Calculated properties

r²SCAN on HSE06 geometries run on corundum (aluminium oxide), La_Al-V_O, charge -1, spin 1/2, about C1 symmetry, nucleus: Al with 5 O at 1.82 to 2.06 Å, 2.76 Å from the atom with the most spin (remark: the isotropic part lacks core polarization) finished: ²⁷Al isotropic hyperfine coupling constant = 647 MHz, ²⁷Al anisotropic hyperfine constant b (A∥ = a + 2b) = 28.8 MHz
r²SCAN on HSE06 geometries run on wurtzite aluminum nitride in P63mc, Sc_Al-Ti_Al, charge -1, spin 1, about Cs symmetry, nucleus: Al with 4 N at 1.84 to 1.90 Å, 3.16 Å from the atom with the most spin, mean of 2 alike (remark: the isotropic part lacks core polarization) finished: ²⁷Al isotropic hyperfine coupling constant = 5.34 MHz, ²⁷Al anisotropic hyperfine constant b (A∥ = a + 2b) = 0.55 MHz